Calculations on tetragonal BaSiBi2 [P4/mmm, #123] with DFT-r2SCAN yield a net magnetic moment of 0.00 μB per atom.